First-principles data

An ultrathin sheet of BiSbS$_3$ (strained -1.6% along both in-plane axes) was studied in DFT (LDA) (remark: doubtful), where its electron affinity (EA) equals 5.24 eV.
Within DFT-PBE, a sheet of Sn2SSe (+3.2% uniaxial strain in its plane, at right angles to a shortest lattice vector) is found to have an electron affinity (EA) of 3.45 eV.